DFT results

Q: What does DFT-r2SCAN give for the Pt2Al (001) surface (space group Pnma, no. 62) (top layer Pt, then Al)?
A: The work function is 4.8 eV.

Task: estimate the DFT-r2SCAN result for the (100) surface of Zr4CuP (space group P4/mcc) (ending in half a plane of Cu over Zr).
Answer: work function 3.7 eV

Task: estimate the DFT-r2SCAN result for the CrV3Se6 (03-1) surface (space group P-1, no. 2) (top layer CrV3Se6, then CrV3Se6).
Answer: work function 5.3 eV

Q: What does DFT-r2SCAN give for the (001) surface of LaRhIrGe2 (space group P4/nmm) (ending in half a plane of La over Ir)?
A: The work function is 2.5 eV.

Q: What does DFT-r2SCAN give for the La3Cu2Sn2 (011) surface (space group Immm, no. 71) (top layer Cu, then Cu)?
A: The work function is 3.4 eV.

Task: estimate the DFT-r2SCAN result for the LaYAg2Sn2 (0001) surface (space group P3m1, no. 156) (top layer La, then Sn).
Answer: work function 3.0 eV

Task: estimate the DFT-r2SCAN result for the (310) surface of Sr2LaCu2GaO7 (space group Ima2) (ending in Ga over O).
Answer: work function 3.8 eV

Task: estimate the DFT-r2SCAN result for the (001) surface of CrFe6Ge (space group P4/mmm) (ending in FeGe over 2 Fe).
Answer: work function 4.0 eV

Task: estimate the DFT-r2SCAN result for the Ba2Cu2CrF12 (1-10) surface (space group P-1, no. 2) (top layer F, then F, F and Cu).
Answer: work function 6.9 eV

Q: What does DFT-r2SCAN give for the DyFe4Al8 (110) surface (space group I4/mmm, no. 139) (top layer a half layer of Fe, then 2 Al)?
A: The work function is 4.2 eV.

Q: What does DFT-r2SCAN give for the Fe5O7 (201) surface (space group C2/m, no. 12) (top layer O, then FeO)?
A: The work function is 6.2 eV.

Q: What does DFT-r2SCAN give for the Cr3Pt (110) surface (space group Pm-3n, no. 223) (top layer Cr, then Cr and Pt)?
A: The work function is 4.0 eV.